Simulation summary

Ti4SbN2S [P-6m2] was studied in DFT-r2SCAN, where its density of states within about 0.2 eV of the Fermi level equals 0.475 states/eV per atom.
ordered AlP0.5As0.5 [P21/m] was studied in DFT-HSE06, where its theoretical band gap equals 1.00 eV.
Within SevenNet-0 (machine-learned potential), KTi3O6 [P21/m] is found to have a volume of 12.4 Å³/atom.
Within DFT-PBEsol, a slab model of the (100) surface of TiCo4Ge6 (approximately 9 Å thick, indexed in the unit cell of the ordered structure) is found to have a work function of 4.58 eV.
Within DFT-HSE06, Pd5Au2Sb [I4/mmm] is found to have a density of states within about 0.2 eV of the Fermi level of 0.319 states/eV per atom.
Within DFT-PBEsol, the (101) FeRh3Al2 surface [P4/mmm] (11.2 Å thick film) is found to have a magnetic moment of 0.71 μB/atom.
The (0001) surface of InCrO3 [R-3] (9.4 Å film) was studied in HISS, where its ionization potential equals 6.58 eV.
Sb substituting for Si in Gd2Si2O7 [C2/m] (1 in 6) was studied in DFT-PBEsol, where its substitution energy equals 6.56 eV.